Computed values

At the r2SCAN level, a (0 1 0) slab of ZrTiSiGe (Pm, monoclinic) (16.6 Å thick layer) shows a work function of 3.71 eV.
According to r2SCAN, a neutral missing cadmium atom (site 5 of 7) in Cd$_{7}$SnS$_{2}$Se$_{6}$ (P1, triclinic) (supercell size: 32 atoms) has a mean outward shift of the defect site's first shell of neighbours of 0.011 Å and a largest shift of a host atom of 0.162 Å.
At the PBEsol level, Ti$_{2}$Pt$_{2}$Pd (P4/mbm, tetragonal) shows a density of states within about 0.4 eV of the Fermi level of 0.725 states/eV per atom.
At the PBEsol level, a neutral missing copper atom in PdCuAl$_{2}$ (P4/mmm, tetragonal) (32-atom cell, μ$_{i}$ = μ$_{i}$(pure element)) shows a formation energy of 0.51 eV.
At the BEEF-vdW level, the (111) surface of VPd3 (Pm-3m) (8.9 Å film) (remark: doubtful: it includes the strain energy of another functional's geometry) shows a surface energy of 1.52 J/m².
According to TM, Cr substituting for Nb in NbAs2 (C2/m) (16.7% Cr) has a calculated gap between filled and empty levels of 0.000 eV.
At the r2SCAN level, a (10-10) slab of LaCoZn (P-62m, hexagonal) (12.1 Å thick layer) shows a work function of 2.84 eV.
According to r2SCAN+rVV10, a neutral Ta vacancy (next to 10 Co, 3 Ni and 3 Ta) in Ta2MoCo8Ni (P3m1) (36-atom cell) has a density of states within about 0.4 eV of the Fermi level of 1.038 states/eV per atom, a spin polarisation near the Fermi level of -28.48 %, a net spin moment of the cell of 41.02 μB and a largest spin moment on one atom of 2.081 μB.